baddeleyite-type hafnium oxide, substitutional Re on the Hf site (ReHf), spin magnetic moments of 1 and 2 μB in charge states +2 and +1, respectively; DFT-r2SCAN (remark: such energies were too low in their lab check); vertical luminescence energy for conduction-band electron capture, initial defect charge +2 2.38 eV; vertical photoionisation energy for electron release from charge state +1 4.14 eV